Task: estimate the DFT (r2SCAN) result for W₂GaSi₃ in P4mm.
Answer: length of lattice vector a 3.219 Å and lattice parameter c 8.035 Å

Task: estimate the DFT (r2SCAN) result for NiTl2OsO6 in Fm-3m (remark: not the ground state).
Answer: length of lattice vector a 7.925 Å

Task: estimate the r2SCAN+D3(BJ) result for Sn₂PtS₆ in C2/m.
Answer: length of lattice vector a 13.12 Å, b-axis lattice constant 3.623 Å, lattice parameter c 8.419 Å, density 5.338 g/cm³, average nearest-neighbour interatomic distance 2.463 Å and cell angle beta (conventional cell) 103.7 deg

Task: estimate the DFT (r2SCAN) result for Cu substituting for Pt in Mg6PtGa2 in P-62m (16.7% Cu).
Answer: length of lattice vector a 7.752 Å, lattice parameter c 3.295 Å, average distance from the dopant site to its 9 nearest neighbors 2.764 Å and lattice volume change on a per-atom basis -0.637 %

Q: What does DFT (r2SCAN) give for sodium substituting for molybdenum in scheelite-type CaMoO₄ (1 in 4)?
A: The length of lattice vector a is 5.246 Å, the lattice parameter c is 11.64 Å, the average distance from the dopant site to its 4 nearest neighbors is 2.259 Å and the lattice volume change on a per-atom basis is 2.942 %.

Q: What does DFT (r2SCAN) give for iridium substituting for vanadium in ScVO₄ in C2/c (1 in 4)?
A: The length of lattice vector a is 6.606 Å, the b-axis lattice constant is 10.54 Å, the lattice parameter c is 4.801 Å, the average distance from the dopant site to its 4 nearest neighbors is 1.914 Å and the lattice volume change on a per-atom basis is 0.583 %.

Q: What does DFT (r2SCAN) give for ruthenium substituting for titanium in Ti₂GaC MAX phase in P6₃/mmc (1 in 16)?
A: The length of lattice vector a is 3.053 Å, the lattice parameter c is 13.31 Å, the average distance from the dopant site to its 3 nearest neighbors is 2.119 Å and the lattice volume change on a per-atom basis is -1.330 %.

Task: estimate the DFT (r2SCAN) result for Ca₃MnGa₃Ge₂ in P6̄2m.
Answer: length of lattice vector a 7.035 Å, lattice parameter c 4.344 Å, density 4.724 g/cm³, average nearest-neighbour interatomic distance 2.828 Å and shortest interatomic distance 2.734 Å

Task: estimate the DFT (r2SCAN) result for vanadium substituting for niobium (site 1 of 2) in Nb₅MoSn₂ in P4̄m2 (5% V).
Answer: length of lattice vector a 5.245 Å, lattice parameter c 5.264 Å, average distance from the dopant site to its 14 nearest neighbors 3.031 Å and lattice volume change on a per-atom basis -0.768 %

Q: What does DFT (r2SCAN) give for antimony substituting for arsenic in ordered Hf₀.₅Ti₀.₅As₀.₅P₀.₅ in P3̄m1 (1 in 8)?
A: The length of lattice vector a is 3.655 Å, the lattice parameter c is 12.26 Å, the average distance from the dopant site to its 6 nearest neighbors is 2.808 Å and the lattice volume change on a per-atom basis is 1.283 %.

Task: estimate the hybrid DFT (HSE06) result for titanium substituting for indium in BiInO₃ in Pnma (1 in 8).
Answer: length of lattice vector a 6.006 Å, b-axis lattice constant 8.071 Å, lattice parameter c 5.570 Å, average distance from the dopant site to its 6 nearest neighbors 2.097 Å and lattice volume change on a per-atom basis -1.228 %

Task: estimate the DFT (r2SCAN) result for Hf₃NbMo₂N₆ in R3.
Answer: length of lattice vector a 5.159 Å and lattice parameter c 17.32 Å

Task: estimate the DFT (r2SCAN) result for niobium substituting for molybdenum in V₂MoCr in Fm3̄m (1 in 8).
Answer: length of lattice vector a 5.974 Å, average distance from the dopant site to its 8 nearest neighbors 2.624 Å and lattice volume change on a per-atom basis 0.575 %

Q: What does DFT (PBEsol) give for Mn2N in P-31m?
A: The length of lattice vector a is 4.709 Å and the lattice parameter c is 4.326 Å.

Q: What does DFT (r2SCAN) give for Al substituting for Sc (site 3 of 3) in Sc5InN6 in P2/m (1 in 10)?
A: The length of lattice vector a is 5.528 Å, the b-axis lattice constant is 3.195 Å, the lattice parameter c is 7.766 Å, the average distance from the dopant site to its 6 nearest neighbors is 2.174 Å and the lattice volume change on a per-atom basis is -2.090 %.

Q: What does DFT (r2SCAN) give for arsenic substituting for nitrogen (site 5 of 5) in Ga₇AlN₅P₃ in P3m1 (1 in 15)?
A: The length of lattice vector a is 3.452 Å, the lattice parameter c is 22.79 Å, the average distance from the dopant site to its 4 nearest neighbors is 2.366 Å and the lattice volume change on a per-atom basis is 3.137 %.